Calculated properties

When a-Hf₀.₅₅Ti₀.₄₅O₂ is calculated with r2SCAN+rVV10 (remark: a learned potential made the glass), the optical relative permittivity ε_opt is 4.84 and the ε_s is 24.1.
We ran r2SCAN+rVV10 on a-Ti₀.₆₃Nb₀.₃Ta₀.₀₇O₂.₁₉ (remark: a learned potential made the glass) and found that its optical relative permittivity ε_opt is 5.42 and its ε_s is 29.2.
We ran r2SCAN+rVV10 on amorphous silicon yttrium aluminum oxynitride (Y/(Si+Y+Al) = 0.2, Al/(Si+Y+Al) = 0.12, N/(N+O) = 0.6) (remark: a learned potential made the glass) and found that its optical relative permittivity ε_opt is 3.74 and its ε_s is 10.3.
When a-Si₀.₃₉S₀.₃₆Ge₀.₂₅ is calculated with r2SCAN+rVV10 (remark: a learned potential made the glass), the optical relative permittivity ε_opt is 10.2 and the ε_s is 13.5.
When amorphous Ge32S68 is calculated with r2SCAN+rVV10 (remark: a learned potential made the glass), the optical relative permittivity ε_opt is 4.19 and the ε_s is 5.93.
When a-B₀.₆₃Ca₀.₃₇O₁.₃₂ is calculated with r2SCAN+rVV10 (remark: a learned potential made the glass), the optical relative permittivity ε_opt is 2.64 and the ε_s is 8.09.
We ran r2SCAN+rVV10 on amorphous Ge31Sb7Se62 (remark: a learned potential made the glass) and found that its optical relative permittivity ε_opt is 7.52 and its ε_s is 12.2.
We ran r2SCAN+rVV10 on amorphous Al64Hf36 oxide (remark: a learned potential made the glass) and found that its optical relative permittivity ε_opt is 3.43 and its ε_s is 12.7.
When a-Se₀.₄Ge₀.₃₉Te₀.₂₁ is calculated with r2SCAN+rVV10 (remark: a learned potential made the glass), the optical relative permittivity ε_opt is 10.0 and the ε_s is 17.2.
We ran r2SCAN+rVV10 on a-In₀.₇₅Sn₀.₂₅Ox (remark: a learned potential made the glass) and found that its optical relative permittivity ε_opt is 4.50 and its ε_s is 17.0.
We ran r2SCAN+rVV10 on amorphous Al43Y38Hf19 oxide (remark: a learned potential made the glass) and found that its optical relative permittivity ε_opt is 3.53 and its ε_s is 14.6.
We ran r2SCAN+rVV10 on a-Si₀.₅₆Ge₀.₄₄O₂ (remark: a learned potential made the glass; the cells have voids) and found that its optical relative permittivity ε_opt is 2.36 and its ε_s is 4.49.
When a-Se₀.₆₈Ge₀.₁₆As₀.₀₉P₀.₀₇ is calculated with r2SCAN+rVV10 (remark: a learned potential made the glass), the optical relative permittivity ε_opt is 6.95 and the ε_s is 10.1.
When amorphous Si44H30C19O7 at 2.209 g/cm³ is calculated with r2SCAN+rVV10 (remark: a learned potential made the glass), the optical relative permittivity ε_opt is 6.66 and the ε_s is 9.40.
We ran r2SCAN+rVV10 on a-Ba₀.₃₆Al₀.₃₅Hf₀.₂₉O₁.₄₇ (remark: a learned potential made the glass) and found that its optical relative permittivity ε_opt is 3.31 and its ε_s is 12.8.
When a-Y₀.₆₄Hf₀.₃₆O₁.₆₈ is calculated with r2SCAN+rVV10 (remark: a learned potential made the glass), the optical relative permittivity ε_opt is 4.06 and the ε_s is 21.0.
We ran r2SCAN+rVV10 on a-Nb₀.₃₆Ti₀.₃₆Ta₀.₂₈O₂.₃₂ (remark: a learned potential made the glass) and found that its optical relative permittivity ε_opt is 4.75 and its ε_s is 23.6.
We ran r2SCAN+rVV10 on amorphous In49W19Sn18Zn14 oxide (remark: a learned potential made the glass) and found that its optical relative permittivity ε_opt is 4.26 and its ε_s is 17.1.
We ran r2SCAN+rVV10 on amorphous silicon barium oxynitride (Ba/(Si+Ba) = 0.35, N/(N+O) = 0.55) (remark: a learned potential made the glass) and found that its optical relative permittivity ε_opt is 3.51 and its ε_s is 11.8.
We ran r2SCAN+rVV10 on amorphous Si80B20 oxynitride with 40% N (remark: a learned potential made the glass) and found that its optical relative permittivity ε_opt is 2.87 and its ε_s is 5.73.
We ran r2SCAN+rVV10 on a-Hf₀.₅Zr₀.₂₇Al₀.₁₃Nb₀.₁O₁.₉₈ (remark: a learned potential made the glass) and found that its optical relative permittivity ε_opt is 4.35 and its ε_s is 19.2.
When a-Hf₀.₅₁Zr₀.₄Sr₀.₀₉O₁.₉₁ is calculated with r2SCAN+rVV10 (remark: a learned potential made the glass), the optical relative permittivity ε_opt is 4.28 and the ε_s is 20.3.
When a-B₀.₅₄Si₀.₃₁Ti₀.₁₅O₁.₇₃ is calculated with r2SCAN+rVV10 (remark: a learned potential made the glass), the optical relative permittivity ε_opt is 2.53 and the ε_s is 5.08.
When a-Se₀.₅Ge₀.₂₇S₀.₂₃ is calculated with r2SCAN+rVV10 (remark: a learned potential made the glass), the optical relative permittivity ε_opt is 5.41 and the ε_s is 6.96.
We ran r2SCAN+rVV10 on a-Al₀.₄Si₀.₄Ca₀.₂O₁.₆ (remark: a learned potential made the glass) and found that its optical relative permittivity ε_opt is 2.54 and its ε_s is 6.71.
When amorphous silicon-carbon-nitrogen-hydrogen (29 at.% Si, 36 at.% C, 9 at.% N and 26 at.% H, 1.934 g/cc) is calculated with r2SCAN+rVV10 (remark: a learned potential made the glass), the optical relative permittivity ε_opt is 4.70 and the ε_s is 6.78.
We ran r2SCAN+rVV10 on a-Ta₀.₈Y₀.₁₄Zr₀.₀₆O₂.₃₃ (remark: a learned potential made the glass) and found that its optical relative permittivity ε_opt is 4.12 and its ε_s is 18.3.
When amorphous Si61Y39 oxynitride with 17% N is calculated with r2SCAN+rVV10 (remark: a learned potential made the glass), the optical relative permittivity ε_opt is 3.25 and the ε_s is 11.0.
We ran r2SCAN+rVV10 on a-Mg₀.₃₅Si₀.₃B₀.₂₇Al₀.₀₈O₁.₄₈ (remark: a learned potential made the glass) and found that its optical relative permittivity ε_opt is 2.47 and its ε_s is 7.11.
We ran r2SCAN+rVV10 on a-Hf₀.₄₄Sc₀.₄₄Y₀.₁₂O₁.₇₂ (remark: a learned potential made the glass) and found that its optical relative permittivity ε_opt is 4.24 and its ε_s is 19.4.
We ran r2SCAN+rVV10 on a-Ti₀.₆₁Ta₀.₃₃Nb₀.₀₆O₂.₁₉ (remark: a learned potential made the glass) and found that its optical relative permittivity ε_opt is 5.08 and its ε_s is 26.8.
We ran r2SCAN+rVV10 on amorphous silicon yttrium oxynitride (Y/(Si+Y) = 0.14, N/(N+O) = 0.72) (remark: a learned potential made the glass) and found that its optical relative permittivity ε_opt is 3.84 and its ε_s is 9.63.